GB diffusion of Ni in the Σ5 (210)[001] symmetric tilt GB of fcc Al was studied in DFT-PBEsol (remark: the same calculation in r2SCAN missed its lab check), where its energy of substitutional Ni above the most favourable Ni configuration there equals 0.26 eV, its relative energy of the substitutional Ni–vacancy pair on Al sites, referenced to the most stable Ni state there equals 0.53 eV and its energy difference between the Ni interstitial or interstitialcy and the most stable state of Ni there equals 0.00 eV.
Within PBE0-D3(BJ)//ωB97X-D3(BJ), the gas-phase dissociative electron attachment e⁻ + CrO2Cl(NH2) → CrOCl(NH2) + O⁻ (remark: not checked against measurements; the double hybrid and the other functionals disagree) is found to have a thermochemical threshold at 0 K of 2.71 eV.
the gas-phase dissociative ionization e⁻ + SbH2(SMe) → SbH2⁺ + SMe + 2 e⁻ was studied in ωB97M-V//ωB97X-D3(BJ) (remark: not checked against measurements), where its thermochemical threshold at 0 K equals 10.96 eV.
A La-on-Y substitution in trigonal YOF (Δμi = 0 for all elements, relative to the elemental phases) was studied in rev-vdW-DF2 with HSE06 band edges (remark: not checked against measurements), where its defect formation enthalpy with the Fermi energy at midgap equals 0.54 eV and its equilibrium charge state for a mid-gap Fermi level equals 0.00 e.